Simulation summary

Calculations on beta-Nb2C in P-31m with r²SCAN yield a center of gravity of the occupied Nb d-projected DOS of -2.48 eV. With r²SCAN, we obtain for Nb10C7 in C2/m a center of gravity of the occupied Nb d-projected DOS of -3.33 eV.